crystal  space group  method  calculated widest gap near the Fermi level [eV]  calculated gap between filled and empty levels [eV]
MgHgZn$_4$Te$_6$  Cm  PBEsol  0.775  0.775